r2SCAN+U predicts that VSF3 (P21/c) has an electrons per atom (filled shells, V 3d) of 3.0, a band centre from the valence band top (filled shells, V 3d) of -2.24 eV, an electrons per atom (filled shells, S 3p) of 3.8, a band centre from the valence band top (filled shells, S 3p) of -3.13 eV, an electrons per atom (filled shells, F 2p) of 5.6 and a band centre from the valence band top (filled shells, F 2p) of -4.72 eV. r²SCAN gives the Y-Au-Sn compound Y2AuSn (Amm2) an electrons per atom (filled shells, Sn 5p) of 3.3 and a band centre from the Fermi level (filled shells, Sn 5p) of -2.19 eV. r²SCAN predicts that the Y-Rh-In compound Y12Rh6In (Im-3) has an electrons per atom (filled shells, In 5p) of 2.7 and a band centre from the Fermi level (filled shells, In 5p) of -1.35 eV. r2SCAN+U gives Ho2NiB4O10 (P21/c) an electrons per atom (filled shells, Ho 5d) of 1.2, a band centre from the valence band top (filled shells, Ho 5d) of -3.48 eV, an electrons per atom (filled shells, Ni 3d) of 8.2, a band centre from the valence band top (filled shells, Ni 3d) of -2.62 eV, an electrons per atom (filled shells, B 2p) of 1.0 and a band centre from the valence band top (filled shells, B 2p) of -5.85 eV. r2SCAN+rVV10 gives barium yttrium sulfide (Ba2YS3) (P-3m1) an electrons per atom (filled shells, Ba 5p) of 6.0, a band centre from the Fermi level (filled shells, Ba 5p) of -14.19 eV, an electrons per atom (filled shells, Y 4d) of 2.0, an electrons per atom (filled shells, S 3p) of 5.2 and a band centre from the Fermi level (filled shells, S 3p) of -4.21 eV. r2SCAN+rVV10 predicts that silver(I) dicyanamide (P3121) has an electrons per atom (filled shells, Ag 4d) of 9.8, a band centre from the valence band top (filled shells, Ag 4d) of -2.15 eV, an electrons per atom (filled shells, C 2p) of 2.1, a band centre from the valence band top (filled shells, C 2p) of -5.03 eV, an electrons per atom (filled shells, N 2p) of 3.9 and a band centre from the valence band top (filled shells, N 2p) of -4.03 eV. r2SCAN+U predicts that francium cobalt iron fluoride (FrCoFeF6) (Imma) has an electrons per atom (filled shells, Co 3d) of 7.1, a band centre from the valence band top (filled shells, Co 3d) of -2.16 eV, an electrons per atom (filled shells, Fe 3d) of 5.5, a band centre from the valence band top (filled shells, Fe 3d) of -7.04 eV, an electrons per atom (filled shells, F 2p) of 5.7 and a band centre from the valence band top (filled shells, F 2p) of -4.24 eV. r²SCAN predicts that Mg2Rh3Bi (P-3m1) has an electrons per atom (filled shells, Rh 4d) of 8.7, a band centre from the Fermi level (filled shells, Rh 4d) of -2.65 eV, an electrons per atom (filled shells, Bi 6s) of 1.6, a band centre from the Fermi level (filled shells, Bi 6s) of -12.51 eV, an electrons per atom (filled shells, Bi 6p) of 3.4 and a band centre from the Fermi level (filled shells, Bi 6p) of -4.93 eV.